Task: estimate the revTPSS result for CsCl-type InSe [Pm-3m] (remark: doubtful).
Answer: electronic DOS in a window of about ±0.2 eV centered on the Fermi energy 0.326 states/eV per atom

Task: estimate the DFT-PBE result for orthorhombic BaCaCu₂O₄ [No. 38] (at 4 GPa).
Answer: electronic DOS in a window of about ±0.2 eV centered on the Fermi energy 0.190 states/eV per atom

Task: estimate the DFT-PBE result for trigonal SnGeCO [No. 156] (remark: doubtful).
Answer: electronic DOS in a window of about ±0.2 eV centered on the Fermi energy 0.081 states/eV per atom

Task: estimate the DFT-PBEsol result for tetragonal WMn₃Zn₄ [No. 123].
Answer: electronic DOS in a window of about ±0.2 eV centered on the Fermi energy 0.542 states/eV per atom, spin polarization around the Fermi energy -14.75 % and highest spin magnetic moment among all atomic sites 3.057 Bohr magnetons